| Compound | Functional | Remark | Result |
|---|---|---|---|
| freestanding monolayer h-BN with In substituted at the N site | HSE | a lower bound, as the guest's own compounds aren't counted; not checked against measurements | uncharged-defect formation energy (B-rich, μ_In from solid In) 6.03 eV; uncharged-defect formation energy (N-rich, μ_In from solid In) 8.70 eV |
| isolated In adatom on an unsupported 1T-SnS2 monolayer | rev-vdW-DF2 | depends on the cell's size; not checked against measurements | neutral defect formation energy relative to bulk In -0.13 eV |
| C on S's site beside a vacancy of S in the same plane in free-standing monolayer 2H-MoS2 | HSE | a lower bound, as the guest's own compounds aren't counted; not checked against measurements | formation energy for q = 0, Mo-rich, with μ_C set by graphite 4.04 eV; formation energy for q = 0, S-rich, with μ_C set by graphite 6.96 eV |
| Ir-for-W substitution in a freestanding 2H-phase WSe2 monolayer | HSE | a hybrid suits the metal reservoir poorly; a lower bound, as the guest's own compounds aren't counted; not checked against measurements | formation energy of the neutral defect under W-rich conditions, with μ_Ir referenced to fcc Ir 3.16 eV; formation energy of the neutral defect under Se-rich conditions, with μ_Ir referenced to fcc Ir 1.22 eV |